Simulation summary

Q: What does r²SCAN+rVV10 give for KSc2InSe4 (P-6m2)?
A: The calculated VBM–CBM gap is 1.01 eV.